ScInO3 (R3c) | DFT (PBE) | lowest Γ-point phonon frequency excluding acoustic modes (imaginary reported as negative): 133.5 1/cm
monoclinic TiVHf2Si4 (#6) | SevenNet-0 (machine-learned potential) | lowest Γ-point phonon frequency excluding acoustic modes (imaginary reported as negative): 81.32 1/cm
cubic ZrO2 (Fm-3m) | vdW-DF-cx | lowest Γ-point phonon frequency excluding acoustic modes (imaginary reported as negative): 259.6 1/cm
rhombohedral tungsten(IV) sulfide | optB88-vdW | lowest Γ-point phonon frequency excluding acoustic modes (imaginary reported as negative): 289.1 1/cm